dissociation of adsorbed CF into C and F adatoms on Ru(0001) with 5.9 preadsorbed I atoms per nm², slab area 1.02 × 10⁻¹⁴ cm² per cell by harmonic transition-state theory on rev-vdW-DF2 (remark: this method missed its lab check on clean surfaces' barriers) => log10(k$_1$/s⁻¹), forward step, T = 200 °C 1.6, log10(k$_1$/s⁻¹), forward step, T = 300 °C 3.6, log10(k$_1$/s⁻¹), forward step, T = 400 °C 5.0, log10 of the reverse reaction rate per site in s⁻¹ at unit coverages and 300 °C 1.7
the reaction Ni(cyclo[CCHCHCHCH])(Cp)* → Ni(Cp)* + cyclo[CCHCHCHCH]* on Ni/Si-terminated NiSi(010) (axes b < a < c) by harmonic transition-state theory on optB88-vdW//rev-vdW-DF2 (remark: the same calculation in rev-vdW-DF2 missed its lab check on barriers; an adsorbate's ring lies on the surface, and has nearly left its metal; the surface itself rearranges; the barrier may be far too high, as the path may not begin at the reactant's lowest pose) => log10(k$_1$/s⁻¹), forward step, T = 200 °C 8.5, log10(k$_1$/s⁻¹), forward step, T = 300 °C 9.4, log10(k$_1$/s⁻¹), forward step, T = 400 °C 10.0
Langmuir–Hinshelwood step TaI$_5$* + Al* → TaI$_4$* + AlI* on Al-precovered (17.2 Al per nm²), Al-terminated Al$_3$Ta(110), slab area 1.4 × 10⁻¹⁴ cm² per cell by harmonic transition-state theory on rev-vdW-DF2 (remark: this method missed its lab check on clean surfaces' barriers; the surface itself rearranges; close to its periodic image, so may depend on the cell's size; the barrier may be too low, as DFT didn't follow the whole path; a lower minimum lies just before the saddle; DFT didn't follow the whole path; may be too fast, as any rise to the separated fragments isn't counted) => log10(k$_f$/s⁻¹) at 200 °C, per site at unit coverages 10.2, log10(k$_f$/s⁻¹) at 300 °C, per site at unit coverages 10.7, log10(k$_f$/s⁻¹) at 400 °C, per site at unit coverages 11.0
the reaction Ni(EtCp)2* → Ni(cyclo[C(CHCH3)CHCHCHCH])(EtCp)* + H* on Al/Ni-terminated NiAl(110) precovered with 2.4 (EtCp) per nm², 1.64 nm² cell by harmonic transition-state theory on optB88-vdW//rev-vdW-DF2 (remark: the same calculation in rev-vdW-DF2 missed its lab check on clean surfaces' barriers; the barrier may be too high, as the path starts above the reactants' lowest state; the layer rearranges into a higher form than its reference, and a lower one may exist; the search may have missed a lower arrangement of the layer; may be too fast, as any rise to the separated fragments isn't counted) => log10(k$_1$/s⁻¹), forward step, T = 200 °C -5.3, log10(k$_1$/s⁻¹), forward step, T = 300 °C -2.2, log10(k$_1$/s⁻¹), forward step, T = 400 °C -0.1, log₁₀ of the reaction probability per gas-surface collision at 300 °C, without blocking by the layer -11.1
1,5-cyclooctadiene ligand loss from IrO(cod)* on Ir(100), leaving IrO* and cod* on the surface, cod: 1,5-cyclooctadiene by harmonic transition-state theory on RPBE//rev-vdW-DF2 (remark: further bonds break past the saddle) => log10(k$_1$/s⁻¹), forward step, T = 200 °C -12.1, log10(k$_1$/s⁻¹), forward step, T = 300 °C -7.6, log10(k$_1$/s⁻¹), forward step, T = 400 °C -4.3, log10 of the reverse reaction rate per site in s⁻¹ at unit coverages and 300 °C -13.2
*N(CH$_3$)$_3$ → *CH$_3$N(CH$_2$)CH$_3$ + *H on the Al/Ru-terminated RuAl(110) facet by harmonic transition-state theory on optB88-vdW//rev-vdW-DF2 (remark: the same calculation in rev-vdW-DF2 missed its lab check on barriers) => log10(k$_1$/s⁻¹), forward step, T = 200 °C 6.5, log10(k$_1$/s⁻¹), forward step, T = 300 °C 7.6, log10(k$_1$/s⁻¹), forward step, T = 400 °C 8.3, log10 of the reverse reaction rate per site in s⁻¹ at unit coverages and 300 °C 5.7, log₁₀ of the surface reaction probability per collision from the gas phase at 300 °C -0.2
reaction Mo(N(CH3)2)4* + H* → Mo(N(CH3)2)3* + HN(CH3)2* on Mo(321) precovered with 10.8 H per nm², slab area 1.67 × 10⁻¹⁴ cm² per cell by harmonic transition-state theory on RPBE//rev-vdW-DF2 (remark: only an estimate, as no saddle converged; may be too fast, as any rise to the separated fragments isn't counted) => log10(k$_f$/s⁻¹) at 200 °C, per site at unit coverages 2.2, log10(k$_f$/s⁻¹) at 300 °C, per site at unit coverages 4.3, log10(k$_f$/s⁻¹) at 400 °C, per site at unit coverages 5.8
the reaction Sc(Me-amd)Cp2* → Sc(Me-amd)(Cp)* + (Cp)* on Al/Sc-terminated Al3Sc(111) precovered with 2.0 (Cp) per nm², 2.03 nm² cell, Me-amd: N,N'-dimethylacetamidinate by harmonic transition-state theory on rev-vdW-DF2 (remark: this method missed its lab check on clean surfaces' barriers; the path may rise further; only an estimate, as no saddle converged; may be too fast, as any rise to the separated fragments isn't counted) => log10(k$_1$/s⁻¹), forward step, T = 200 °C 4.7, log10(k$_1$/s⁻¹), forward step, T = 300 °C 5.9, log10(k$_1$/s⁻¹), forward step, T = 400 °C 6.8
CO$_2$(ads) → CO(ads) + O(ads) on Rh(211) at an O precoverage of 7.5 nm⁻², slab area 1.07 × 10⁻¹⁴ cm² per cell by harmonic transition-state theory on RPBE//rev-vdW-DF2 (remark: the barrier may be too high, as the path starts above the reactants' lowest state; the layer rearranges into a higher form than its reference, and a lower one may exist) => log10(k$_1$/s⁻¹), forward step, T = 200 °C -7.1, log10(k$_1$/s⁻¹), forward step, T = 300 °C -4.0, log10(k$_1$/s⁻¹), forward step, T = 400 °C -1.8, log10 of the reverse reaction rate per site in s⁻¹ at unit coverages and 300 °C 5.2, log₁₀ of the reaction probability per gas-surface collision at 300 °C, without blocking by the layer -18.9
the reaction Co(Me-amd)2* → Co(Me-amd)* + Me-amd* on Si-terminated CoSi2(111) precovered with 6.1 Co per nm², 1.49 nm² cell, Me-amd: N,N'-dimethylacetamidinate by harmonic transition-state theory on r2SCAN+rVV10//rev-vdW-DF2 (remark: the same calculation in rev-vdW-DF2 missed its lab check on clean surfaces' barriers; may include the slab's own magnetism; the barrier may be too high, as the path starts above the reactants' lowest state; DFT didn't follow the whole path; may be too fast, as any rise to the separated fragments isn't counted; may be bound too weakly, as this method favours another spin) => log10(k$_1$/s⁻¹), forward step, T = 200 °C 10.4, log10(k$_1$/s⁻¹), forward step, T = 300 °C 11.0, log10(k$_1$/s⁻¹), forward step, T = 400 °C 11.4
reaction TiCpCl3* → Ti(cyclo[CCHCHCHCH])Cl3* + H* on Si-terminated C49-TiSi2(021) (axes a < c < b) by harmonic transition-state theory on rev-vdW-DF2 (remark: this method missed its lab check on barriers; an adsorbed state has a lower form, perhaps behind a barrier; further bonds break past the saddle) => log10(k$_1$/s⁻¹), forward step, T = 200 °C 4.1, log10(k$_1$/s⁻¹), forward step, T = 300 °C 5.5, log10(k$_1$/s⁻¹), forward step, T = 400 °C 6.4
surface reaction CHCHC* → CHC* + CH* on θ-phase CuAl$_2$(101) (Al/Cu termination) by harmonic transition-state theory on r2SCAN+rVV10//rev-vdW-DF2 (remark: the same calculation in rev-vdW-DF2 missed its lab check on barriers) => log10(k$_1$/s⁻¹), forward step, T = 200 °C -2.2, log10(k$_1$/s⁻¹), forward step, T = 300 °C 0.5, log10(k$_1$/s⁻¹), forward step, T = 400 °C 2.4, log10 of the reverse reaction rate per site in s⁻¹ at unit coverages and 300 °C 7.2
the reaction AlClI2* → AlClI* + I* on Al-terminated Ni2Al3(10-11) by harmonic transition-state theory on RPBE//rev-vdW-DF2 => log10(k$_1$/s⁻¹), forward step, T = 200 °C 10.2, log10(k$_1$/s⁻¹), forward step, T = 300 °C 10.7, log10(k$_1$/s⁻¹), forward step, T = 400 °C 11.0, log10 of the reverse reaction rate per site in s⁻¹ at unit coverages and 300 °C 8.5, log₁₀ of the surface reaction probability per collision from the gas phase at 300 °C 0.0
*SiI$_2$CH$_3$ → *SiICH$_3$ + *I on the Si/Ti-terminated Ti$_5$Si$_3$(0001) facet by harmonic transition-state theory on r2SCAN+rVV10//rev-vdW-DF2 (remark: the same calculation in rev-vdW-DF2 missed its lab check on barriers; run without spin, with rev-vdW-DF2's change with spin added; the program warned about an electronic state; no saddle was found on the path) => log10(k$_1$/s⁻¹), forward step, T = 200 °C 5.1, log10(k$_1$/s⁻¹), forward step, T = 300 °C 6.7, log10(k$_1$/s⁻¹), forward step, T = 400 °C 7.8, log10 of the reverse reaction rate per site in s⁻¹ at unit coverages and 300 °C -4.6
surface step ZrI$_2$* + H* → ZrI* + HI* on the Al-terminated (110) surface of D0_23 ZrAl$_3$ by harmonic transition-state theory on rev-vdW-DF2 (remark: this method missed its lab check on barriers; the path's real top is probably higher; only an estimate, as no saddle converged) => log10(k$_f$/s⁻¹) at 200 °C, per site at unit coverages -7.3, log10(k$_f$/s⁻¹) at 300 °C, per site at unit coverages -3.6, log10(k$_f$/s⁻¹) at 400 °C, per site at unit coverages -0.9, log10 of the reverse reaction rate per site in s⁻¹ at unit coverages and 300 °C 13.1
the reaction Si3H8* → SiH3SiH2* + SiH3* on Si-terminated tetragonal MoSi2(112) precovered with 6.5 Br per nm², 1.24 nm² cell by harmonic transition-state theory on r2SCAN+rVV10//rev-vdW-DF2 (remark: the same calculation in rev-vdW-DF2 missed its lab check on clean surfaces' barriers; the surface itself rearranges; the layer has a lower arrangement that the search missed; the barrier may be too high, as the path starts above the reactants' lowest state; the layer rearranges into a higher form than its reference, and a lower one may exist) => log10(k$_1$/s⁻¹), forward step, T = 200 °C -8.5, log10(k$_1$/s⁻¹), forward step, T = 300 °C -5.1, log10(k$_1$/s⁻¹), forward step, T = 400 °C -2.7